chalcopyrite CuAlS2 in #122 was studied in hybrid DFT (HSE06), where its calculated energy gap equals 3.16 eV. When CuAlS2 (I-42d) is measured, the band gap is 3.5 eV (chalcopyrite, 298 K).
Within DFT (r2SCAN), Zn5SeS4 in #119 is found to have a calculated energy gap of 2.43 eV.
Within hybrid DFT (HSE06), In4AsP3 in #121 is found to have a calculated energy gap of 1.10 eV.
Li2La2Co15 in R-3m was studied in DFT (r2SCAN), where its calculated energy gap equals 0.00 eV.